Calculated properties

Formula, Case, Functional, Remark, Gallium-71 quadrupolar coupling C_Q [MHz]
amorphous In-Ga-Zn-O (In:Ga:Zn = 2:1:1), "Ga atom (bonded to 4 O at 1.85 to 1.89 Å), sample 3, generated by quenching, no defect introduced", r2SCAN with semicore states, such values missed their lab check; a learned potential made the glass, -9.3
amorphous In-Ga-Zn oxide (In:Ga:Zn = 1:4:1), "Ga atom (bonded to 4 O at 1.79 to 1.89 Å), defect-free, quenched sample 1", HSE06 on r2SCAN geometries, such values missed their lab check; a learned potential made the glass, 16.8